At the PET-MAD-S 1.6 (machine-learned potential) level, a Ge dopant on a C site (GeC) (next to 4 W) in trigonal W₂TiSiC₄ in #156 (substituted fraction x = 1/16) shows a ΔE_sub of 1.60 eV. According to SevenNet-0 (machine-learned potential), a Se dopant on an O site (SeO) (site 1 of 2) in tetragonal Nb₄O₅ in #137 (substituted fraction x = 1/20) has a ΔE_sub of 4.88 eV. According to PET-OMAD-S (machine-learned potential), an Ag dopant on a Hf site (AgHf) (14-fold site) in orthorhombic Hf₃AlN in #63 (substituted fraction x = 1/18) has a ΔE_sub of 2.34 eV. According to PET-OMat-S+D3(BJ) (machine-learned potential), an Al dopant on a Sn site (AlSn) (next to 3 S and 3 Se) in monoclinic Sn₃PtS₄Se₄ in #6 (substituted fraction x = 1/6) has a ΔE_sub of -0.61 eV. At the r²SCAN+rVV10 level, a Cr dopant on a vanadium site (Cr(V)) (14-fold site) in tetragonal V₈W in #139 (substituted fraction x = 1/24) shows a ΔE_sub of 0.16 eV. According to r2SCAN, Al substituting for Hg (site 2 of 2) in Hg2SiS4 in I-4 (1 in 10) has a ΔE_sub of -1.20 eV. At the r2SCAN level, a vanadium dopant on a Nb site in tetragonal NbRh in #123 (substituted fraction x = 1/16) shows a ΔE_sub of 0.13 eV. At the PBEsol level, a Bi dopant on a Te site (BiTe) (site 2 of 2) in trigonal Ge₆SSe₃Te₂ in #156 (substituted fraction x = 1/6) (remark: doubtful: it relaxed to a cell whose proportions differ from the given one's by over 8%) shows a ΔE_sub of 1.01 eV. According to PBEsol, a Fe dopant on a W site (FeW) in wolframite-type NiWO₄ (substituted fraction x = 1/4) (remark: not the ground state) has a ΔE_sub of 4.85 eV. At the r2SCAN level, Pb substituting for Ni in PdNiGe in P4/nmm (1 in 8) shows a ΔE_sub of 4.48 eV. According to PBEsol, an Au dopant on a Pd site (AuPd) in monoclinic Sc₂Pd₂Ge in #15 (substituted fraction x = 1/12) has a ΔE_sub of 0.32 eV. According to BLYP, Pd substituting for Cu in Ni2CuAl3 in P4/mmm (1 in 4) (remark: doubtful: it includes the strain energy of another functional's geometry) has a ΔE_sub of -1.25 eV. At the PET-MAD-S 1.6 (machine-learned potential) level, Sn substituting for Al (next to 1 Al) in Ca5Al4 in C2/m (1 in 16) shows a ΔE_sub of -1.45 eV. According to r²SCAN+D3(BJ), a Ge dopant on a Ga site (GeGa) (site 2 of 8) in trigonal ordered GaP₀.₆₂₅As₀.₃₇₅ in #156 (substituted fraction x = 1/24) has a ΔE_sub of 1.80 eV. According to r²SCAN+rVV10, Li substituting for As in CdAs2 in I4122 (1 in 16) has a ΔE_sub of 1.09 eV. According to PET-OMAD-S (machine-learned potential), a Pb dopant on an Al site (PbAl) in chalcopyrite CuAlTe₂ (substituted fraction x = 1/8) has a ΔE_sub of 1.21 eV.